{"formula": "AgCoS₂", "sg": "C2/m, #12", "xc": "PET-OMat-S+D3(BJ) (machine-learned potential)", "bulk elastic modulus [GPa]": 101}
{"formula": "LaAu₄In", "sg": "F4̄3m, #216", "xc": "SOGGA", "bulk elastic modulus [GPa]": 124}
{"formula": "LaCuAl₂Ga", "sg": "I4mm, #107", "xc": "HSE06", "bulk elastic modulus [GPa]": 85}
{"formula": "Ba2TiPdO6", "sg": "Fm-3m", "xc": "PBEsol", "bulk elastic modulus [GPa]": 171}
{"formula": "Lu₂CN₂O₂", "sg": "P6₃/mmc, #194", "xc": "SevenNet-l3i5 (machine-learned potential)", "bulk elastic modulus [GPa]": 136}
{"formula": "CaMgAl", "sg": "Imma, #74", "xc": "PBEsol", "bulk elastic modulus [GPa]": 43}
{"formula": "Ga₄AlPAs₄", "sg": "R3m, #160", "xc": "PBEsol", "bulk elastic modulus [GPa]": 73}
{"formula": "Ca2CdI6", "sg": "C2/m", "xc": "HSE06+D3(BJ)", "bulk elastic modulus [GPa]": 18}
{"formula": "Sc₃Mn₂Zn", "sg": "P4/mmm, #123", "xc": "PBEsol", "bulk elastic modulus [GPa]": 84}
{"formula": "Sb₂SnSe₅", "sg": "P1, #1", "xc": "rVV10", "bulk elastic modulus [GPa]": 14}
{"formula": "Mg2Cd2Se3S", "sg": "Pmm2", "xc": "PET-OMat-S (machine-learned potential)", "bulk elastic modulus [GPa]": 63}
{"formula": "CaPdCu₂", "sg": "R3m, #160", "xc": "PBEsol", "bulk elastic modulus [GPa]": 61}
{"formula": "Ni₄Ag", "sg": "R3̄m, #166", "xc": "PET-OMat-S (machine-learned potential)", "bulk elastic modulus [GPa]": 169}
{"formula": "Ti₂CAs", "sg": "P6₃/mmc, #194", "xc": "SevenNet-l3i5 (machine-learned potential)", "remark": "doubtful: it relaxed to a cell whose proportions differ from the given one's by over 8%", "bulk elastic modulus [GPa]": 136}
{"formula": "Be₂Zn₃CdTe₆", "sg": "P1, #1", "xc": "PBEsol", "bulk elastic modulus [GPa]": 51}
{"formula": "Pd₂AuIn", "sg": "P4/mmm, #123", "xc": "r2SCAN", "bulk elastic modulus [GPa]": 155}